- ordered ScAs<sub>0.5</sub>P<sub>0.5</sub> in R-3m: DFT-PBEsol ρ 4.30 g/cc, ΔE vs. competing phases 3 meV per atom, density of states at the Fermi level 0.14 per eV per atom
- MgBe<sub>4</sub>TeSe<sub>4</sub> in P2<sub>1</sub>: r2SCAN+rVV10 ρ 4.25 g/cc, energy of cohesion 3.98 eV/atom
- Lu<sub>4</sub>Ni<sub>3</sub>Si<sub>3</sub>I in Pmm2: DFT (r2SCAN) ρ 8.29 g/cc, ΔE vs. competing phases 137 meV per atom, energy of cohesion 5.01 eV/atom, density of states at the Fermi level 0.54 per eV per atom
- HfTiTe in P4/nmm: r2SCAN+D4 ρ 8.40 g/cc, ΔE vs. competing phases 38 meV per atom, density of states at the Fermi level 0.43 per eV per atom
- CoRhAl<sub>2</sub> in Fm-3m: r2SCAN+rVV10 ρ 7.24 g/cc, energy of cohesion 5.40 eV/atom, density of states at the Fermi level 0.243 per eV per atom
- ordered In<sub>0.5</sub>Al<sub>0.5</sub>F<sub>2</sub> in I4/mcm: DFT (r2SCAN) ρ 4.41 g/cc, ΔE vs. competing phases 39 meV per atom, energy of cohesion 4.75 eV/atom
- CuBS<sub>2</sub> in P4<sub>1</sub>2<sub>1</sub>2: r2SCAN+rVV10 ρ 3.93 g/cc, ΔE vs. competing phases 108 meV per atom, energy of cohesion 4.50 eV/atom
- Yb<sub>3</sub>LuNiCu<sub>3</sub>Sn<sub>4</sub> in Pmc2<sub>1</sub>: DFT (r2SCAN) ρ 9.49 g/cc, ΔE vs. competing phases 15 meV per atom, energy of cohesion 3.88 eV/atom, density of states at the Fermi level 0.81 per eV per atom
- Pd4Bi in R-3m: DFT (r2SCAN) ρ 12.60 g/cc, ΔE vs. competing phases 8 meV per atom, energy of cohesion 3.94 eV/atom, density of states at the Fermi level 0.39 per eV per atom
- NaSnSi3P4 in C2/m: r2SCAN+rVV10 ρ 2.91 g/cc, energy of cohesion 3.96 eV/atom
- K2CuNbSe4 in Fddd: r2SCAN+rVV10 ρ 4.03 g/cc, ΔE vs. competing phases 8 meV per atom, energy of cohesion 4.02 eV/atom
- Ti<sub>4</sub>TaNbO<sub>13</sub> in P2/m: DFT (r2SCAN) ρ 4.63 g/cc, ΔE vs. competing phases 20 meV per atom, energy of cohesion 6.87 eV/atom